Calculated properties

- CH2N on the silicon-terminated IrSi(011) surface, Miller index referred to axes b < a < c: rev-vdW-DF2 (remark: this method missed its lab check) formation energy (against CH4(g), NH3(g) and H2(g)) 1.52 eV
- TiN (Fm-3m), (301) surface, unreconstructed, vicinal to (100): PBEsol (remark: not checked against measurements) work function 3.00 eV [experiment: TiN (Fm-3m): work function 4.7 eV]
- wurtzite CoO(0001) with 5.7 bridging OH per nm² (a model of cobalt's native oxide), carrying the product of MoCl5 → MoCl4* + Cl*, reaction MoCl4* + H2 → MoHCl3* + HCl, 1.40 nm² cell, gas at 10 Pa: transition-state theory on optB88-vdW//r2SCAN+rVV10 (remark: not checked against measurements; a lower path may exist; a spin crossing wasn't calculated; other bonds change too; the precursor's own reaction is doubtful; this method nearly closes the oxide's gap) log10 of the net rate per site in s⁻¹, ignoring competing reactions (150 °C) -11.2, log10 of the net rate per site in s⁻¹, ignoring competing reactions (250 °C) -8.0, log10 of the net rate per site in s⁻¹, ignoring competing reactions (350 °C) -5.9, log10 of the net rate per site in s⁻¹, ignoring competing reactions (450 °C) -4.4
- one Sb adatom on unsupported pentagonal single-layer PdSe2: r2SCAN+rVV10 (remark: such values missed their lab check) transition level above valence band (+1/0) 0.26 eV, transition level below conduction band (+1/0) 1.35 eV, transition level relative to the vacuum level (+1/0) -5.35 eV, transition level above valence band (0/-1) 1.34 eV, transition level below conduction band (0/-1) 0.27 eV, transition level relative to the vacuum level (0/-1) -4.27 eV
- gas-phase dissociative ionization e⁻ + TiCp2Me → TiCpMe⁺ + Cp + 2 e⁻: ωB97M-V//ωB97X-D3(BJ) (remark: not checked against measurements) thermochemical threshold energy at 0 K 10.11 eV
- the gas-phase dissociative ionization e⁻ + HfCl4(C2H4) → HfCl4 + C2H4⁺ + 2 e⁻: r2SCAN-D4//ωB97X-D3(BJ) (remark: not checked against measurements) thermochemical threshold energy at 0 K 10.34 eV
- amorphous In2O3, O atom (of a hydroxyl; neighbours In at 2.18 Å (which has 6 O), In at 2.23 Å (5 O), In at 2.36 Å (6 O); H at 0.984 Å; 0.98 Å from the defect) at interstitial H (charge +1; as a hydroxyl; nearest metals In at 2.5 Å, In at 2.6 Å, In at 2.9 Å, In at 3.1 Å and In at 3.3 Å): LAK ΔSCF on r2SCAN geometries (remark: a learned potential made the glass; the structure isn't a minimum in HSE06; without the cell's charged background, about 0.2 eV higher per unit of positive charge) core-level O 1s binding-energy shift (relative to its element's mean in the defect-free film) 2.24 eV
- cubic MgO (No. 225), Li interstitial (Li(i)): r2SCAN with HSE06 band edges (remark: a lower state may be missing) highest stable charge 1 e, lowest stable charge 0.00 e
- amorphous In-Ga-Zn-O (In:Ga:Zn = 10:1:1), O atom (bonded to 3 In and 1 Zn; 3.81 Å from the defect) at an O vacancy holding two H (charge +2; as one H on metal and a hydroxyl; the missing O was bonded to 3 In; nearest metals In at 1.8 Å, In at 2.3 Å, In at 2.3 Å, In at 3.2 Å and In at 3.6 Å): r²SCAN (remark: such values missed their lab check; a learned potential made the glass) quadrupole coupling C_Q of ¹⁷O 1.99 MHz, field-gradient asymmetry η 0.82
- SiCl3N(CH3)2* → SiCl2N(CH3)2* + Cl* on Co/Si-terminated CoSi(100): optB88-vdW//rev-vdW-DF2 (remark: the same calculation in rev-vdW-DF2 missed its lab check; DFT didn't follow the whole path) energy of the transition state relative to the gas-phase reactant -0.83 eV
- diamond cubic Si, Zn–Fe complex (Zn(Si)–Fe(i)), charge -1, spin 3/2, about C3v symmetry, nucleus: Fe with 1 Zn at 2.46 Å and 9 Si at 2.46 to 2.81 Å, part of the defect and with the most spin: HSE06 (remark: transition-metal guests' couplings missed their lab check; the orbital term is left out, and may be large) isotropic ⁵⁷Fe hyperfine coupling a -14.0 MHz, axial ⁵⁷Fe hyperfine coupling b (A∥ = a + 2b) 3.49 MHz
- hexagonal SiC (No. 186), substitutional B on the C site at the (3,1) single Shockley stacking fault on the (0001) plane, 4H polytype, Zhdanov numbers counted towards the Si face, charge -1: HSE06 on r2SCAN geometries (VASP) (remark: not checked against measurements; uncertain by about 0.005 eV from the potential step across the fault) segregation energy (on the site nearest the fault plane, negative if bound, from the bulk's cubic site, from the side of the polar fault on which the guest's energy is lower) -0.057 eV
- SnS-type GeSe monolayer, at +2% strain along the zigzag axis with the other axis held, in a form with the polar displacement turned along the zigzag axis, on the polar form's lattice: r2SCAN+rVV10 (remark: not checked against measurements) energy relative to the polar form 508.35 meV per 4-atom cell
- cubic AuAl2 (No. 225), stoichiometric crystal: PBEsol + transition-state theory with r2SCAN vibrations (remark: the same calculation in r2SCAN missed its lab check on diffusion in compounds; a lower path may exist) Arrhenius activation energy at 300 °C of the net-transport (not tracer) diffusivity of whole formula units 2.62 eV, log10 of the net-transport (not tracer) diffusivity of whole formula units in cm²/s at 100 °C -36.2, log10 of the net-transport (not tracer) diffusivity of whole formula units in cm²/s at 300 °C -23.8, log10 of the net-transport (not tracer) diffusivity of whole formula units in cm²/s at 400 °C -20.4
- gaseous MoHCl⁺, sextet, rearranged, cation of: chlorohydridomolybdenum: ωB97X-D3(BJ) Hirshfeld charge on the Mo atom 0.69 e, Hirshfeld charge on the H atom 0.19 e, Hirshfeld charge on the Cl atom 0.11 e, Hirshfeld spin population on the Mo atom 4.89, Hirshfeld spin population on the H atom 0.01, Hirshfeld spin population on the Cl atom 0.10
- V_O defect in amorphous In-Ga-Zn oxide, In/Ga/Zn = 1/2/1, 171-atom sample no. 4, Fermi level at the conduction band minimum, against ½O2: r²SCAN (remark: a learned potential made the glass; not checked against measurements) formation energy at the most stable site (charge +2) 1.82 eV, formation energy at the most stable site (charge 0) 2.74 eV
- gaseous MoF(OH), name: fluoro(hydroxo)molybdenum: ωB97X-D3(BJ) Mo-F distance 1.893 Å, Mo-O distance 1.896 Å, F-Mo-O angle 136 degrees
- one Ti atom on free-standing graphene with a single C vacancy, at 4% biaxial tension, where it lands: r2SCAN+rVV10 (remark: this method missed its lab check) distance from the sheet's mid-plane 1.07 Å
- gaseous Ga(NEtMe): PBE0-D3(BJ) Ga-N distance (centre to ligand) 1.881 Å, intrinsic atomic orbital charge on the central Ga 0.31 e, Bader charge on the central Ga 0.57 e
- Ni(cyclo[CCHCHCHCH])(NO) adsorbed on Ni/Si-terminated NiSi(111): rev-vdW-DF2 (remark: some starts fell apart, so it may be short-lived) net Bader charge on the adsorbate -2.67 e, work function change on adsorption (one adsorbate per 1.16 nm²) -0.50 eV, highest harmonic wavenumber of the adsorbate 3153 cm-1
- a-Al2O3 (7.2 OH/nm²), reaction OH* + pyrrole → NC4H4* + H2O, 1.11 nm² cell, gas at 10 Pa: transition-state theory on HSE06-D3(BJ)//r2SCAN+rVV10 (remark: r2SCAN+rVV10 missed its lab check on sticking probabilities; includes a surface proton's move; one patch of a glass that a learned potential made; other bonds change too; the slab has a lower form) log10 of the net rate per site in s⁻¹, ignoring competing reactions (150 °C) -7.1, log10 of the net rate per site in s⁻¹, ignoring competing reactions (250 °C) -5.1, log10 of the net rate per site in s⁻¹, ignoring competing reactions (350 °C) -3.7, log10 of the net rate per site in s⁻¹, ignoring competing reactions (450 °C) -2.8
- dissociative electron attachment to gas-phase PdI2 yielding PdI⁻ + I: PBE0-D3(BJ)//ωB97X-D3(BJ) (remark: not checked against measurements) thermochemical threshold energy at 0 K -0.52 eV
- ZnO (hexagonal, P63mc) with 6.25% Y occupancy on the Zn site (2.6×10²¹ cm⁻³), periodic array of neutral dopants, at the undoped r2SCAN lattice, no spin-orbit coupling: r²SCAN (remark: not checked against measurements) number of free electrons per dopant 1
- interstitial Ti inside the layer in free-standing monolayer 2H-MoS2: dielectric-dependent range-separated hybrid r2SCAN (remark: such values missed their lab check) transition level above valence band (-1/-2) 2.87 eV, transition level below conduction band (-1/-2) -0.12 eV, transition level relative to the vacuum level (-1/-2) -3.79 eV